Crystal & Space group & System & Theory & Remark & Result \\
\hline
W8Hg & I4/mmm & - & HSE06 & - & density of states within about 0.2 eV of the Fermi level 0.550 states/eV per atom \\
Zr$_2$Hf$_2$CN & Cmmm & - & PBEsol & - & density of states within about 0.2 eV of the Fermi level 0.559 states/eV per atom; shear modulus (Hill average) 103.6 GPa; Young's modulus (Hill average) 262.2 GPa; Drude plasma energy (mean over directions) 3.987 eV; resistivity times mean free path, ρλ (mean over directions) 13.34 10⁻¹⁶ Ω m²; Poisson's ratio (Hill average) 0.266 \\
Ba2O5I & C2 & on the lattice of Sr2O5I & r²SCAN+D3(BJ)-ATM & - & density of states within about 0.2 eV of the Fermi level 0.494 states/eV per atom \\
Ga$_3$RuMg$_2$ & R-3m & -1% isotropic strain within the (0001) plane & MS-PBEl & - & density of states within about 0.2 eV of the Fermi level 0.364 states/eV per atom; energy relative to the unstrained cell 2.253 meV/atom; mean in-plane stress, positive in tension -2.376 GPa \\
Sn$_2$GaCuBa & I4mm & in the BaPtGaSn$_2$ lattice & optB86b-vdW & - & density of states within about 0.2 eV of the Fermi level 0.347 states/eV per atom \\
Pd$_4$S & P-42$_1$c & +1% axial strain in the [110] direction & TASK & - & density of states within about 0.2 eV of the Fermi level 0.483 states/eV per atom \\
Ni3In2Bi & P6/mmm & - & HSE06 & - & density of states within about 0.2 eV of the Fermi level 0.422 states/eV per atom \\
Cu$_2$ZnSrAs$_2$ & P-3m1 & - & PBEsol & - & density of states within about 0.2 eV of the Fermi level 0.143 states/eV per atom \\
AgZn2Ga & R3m & - & r²SCAN+rVV10 & - & density of states within about 0.2 eV of the Fermi level 0.264 states/eV per atom; mean Fermi velocity 10.41 10⁵ m/s \\
YTiAu2Ge2 & P3m1 & on the lattice of YScAu2Ge2 & PBEsol+SOC & - & density of states within about 0.2 eV of the Fermi level 0.585 states/eV per atom; largest spin moment on one atom 0.764 μB; largest orbital moment on one atom, in size 0.005 μB \\
LaAl$_2$Ca & Fm-3m & - & LDA (VWN) & - & density of states within about 0.2 eV of the Fermi level 0.776 states/eV per atom; mean Fermi velocity 4.465 10⁵ m/s \\
SnScLa$_2$N & P4/mmm & - & SCAN & doubtful: the average over energy may be far from the value at the Fermi level itself, and can even change the other way & density of states within about 0.2 eV of the Fermi level 0.865 states/eV per atom \\
Zn$_2$AgBa & R-3m & - & PBEsol & - & density of states within about 0.2 eV of the Fermi level 0.664 states/eV per atom; mean Fermi velocity 5.175 10⁵ m/s; shear modulus (Hill average) 14.52 GPa; Young's modulus (Hill average) 39.29 GPa; elastic constant C11 93.12 GPa; elastic constant C12 45.05 GPa \\
CuRhHf$_4$ & P4/mmm & in the Hf$_4$RhAu lattice & HSE06 & - & density of states within about 0.2 eV of the Fermi level 0.449 states/eV per atom \\
Y$_2$NBi & P4/nmm & (110)-plane biaxial strain: +2%, cell clamped out of plane & PBEsol & - & density of states within about 0.2 eV of the Fermi level 0.102 states/eV per atom; energy relative to the unstrained cell 10.32 meV/atom; mean in-plane stress, positive in tension 3.467 GPa \\
Ta3C2 & P-3m1 & - & r²SCAN+SOC & - & density of states within about 0.2 eV of the Fermi level 0.480 states/eV per atom \\
Lu$_2$N & R-3m & in the Y$_2$N lattice & HISS & - & density of states within about 0.2 eV of the Fermi level 0.690 states/eV per atom \\
TiAl & P-6m2 & - & PBEsol & - & density of states within about 0.2 eV of the Fermi level 1.268 states/eV per atom; mean Fermi velocity 2.921 10⁵ m/s \\
SnAlTi$_2$ & I-4m2 & - & rSCAN & - & density of states within about 0.2 eV of the Fermi level 0.617 states/eV per atom; mean Fermi velocity 3.570 10⁵ m/s \\
InTi$_2$C MAX phase & - & +2.4% isotropic strain within the (10-10) plane & rev-vdW-DF2 & - & density of states within about 0.2 eV of the Fermi level 0.337 states/eV per atom \\
Rh$_4$W & I4/m & - & AM05 & - & density of states within about 0.2 eV of the Fermi level 1.147 states/eV per atom \\
MnRuAl & P4/nmm & on the lattice of MnFeAl & r²SCAN & - & density of states within about 0.2 eV of the Fermi level 0.976 states/eV per atom \\
NbF2Cl2 & P2/c & at 4.5 GPa & r²SCAN & - & density of states within about 0.2 eV of the Fermi level 0.907 states/eV per atom \\
AlTe & Fm-3m & +1.5% [001] uniaxial strain, lateral dimensions fixed & LDA & - & density of states within about 0.2 eV of the Fermi level 0.435 states/eV per atom; mean Fermi velocity 9.913 10⁵ m/s; energy relative to the unstrained cell 1.793 meV/atom; uniaxial stress, positive in tension 1.669 GPa \\
SnCo & P2$_1$/m & in the AuSn lattice & HSE06 & - & density of states within about 0.2 eV of the Fermi level 0.379 states/eV per atom; spin polarisation near the Fermi level -1.95 %; largest spin moment on one atom 2.051 μB \\
Cu$_5$Si & P-62m & -2% axial strain in the [11-20] direction & HISS & - & density of states within about 0.2 eV of the Fermi level 0.209 states/eV per atom; energy relative to the unstrained cell 0.296 meV/atom; uniaxial stress, positive in tension -0.025 GPa \\
CuZnCaGe$_2$ & I-4m2 & - & LAK & - & density of states within about 0.2 eV of the Fermi level 0.184 states/eV per atom \\
RuTa & Pnma & - & PBEsol & - & density of states within about 0.2 eV of the Fermi level 0.793 states/eV per atom \\
Rh$_5$Ag$_2$ & I4/mmm & - & vdW-DF2 & - & density of states within about 0.2 eV of the Fermi level 1.192 states/eV per atom \\
Ta3WMo2 & P4/mmm & - & PBEsol & - & density of states within about 0.2 eV of the Fermi level 0.671 states/eV per atom; shear modulus (Hill average) 83.67 GPa; Young's modulus (Hill average) 226.0 GPa; elastic constant C11 399.7 GPa; elastic constant C12 180.9 GPa; elastic constant C13 177.9 GPa \\
Al$_4$Rh$_3$Cu & Pmmm & - & r²SCAN & - & density of states within about 0.2 eV of the Fermi level 0.378 states/eV per atom \\
PdPtRu$_2$ & P4/mmm & in the Fe$_2$PtPd lattice & PBEsol & - & density of states within about 0.2 eV of the Fermi level 1.312 states/eV per atom; mean Fermi velocity 4.192 10⁵ m/s \\